DFT results

According to HSE, Cl on O's site next to La on Zr's site in monoclinic ZrO2 [P21/c] (charge +1, spin 1/2, on the O site with 3 Zr at a mean 2.09 Å, about C1 symmetry, nucleus: Cl with 2 O at 2.35 to 2.68 Å, 3 Zr at 2.49 to 2.97 Å and 1 La at 2.84 Å, part of the defect, 2.35 Å from the atom with the most spin) (remark: this charge is never the stable one; the isotropic part lacks core polarization; in a test radical the isotropic part was over 25% off the all-electron value) has an isotropic ³⁵Cl hyperfine coupling a of 70.9 MHz and an axial ³⁵Cl hyperfine coupling b (A∥ = a + 2b) of 28.0 MHz.